Computed values

Calculations on orthorhombic WMoRu₅Ir (Amm2, orthorhombic) with HISS yield a density of states within about 0.4 eV of the Fermi level of 0.581 states/eV per atom.
Calculations on Au replacing Cu in monoclinic Ni₂CuBi₄ (P2₁/m, monoclinic) (on 1 of 4 sublattice sites) with optPBE-vdW yield a density of states within about 0.4 eV of the Fermi level of 0.403 states/eV per atom.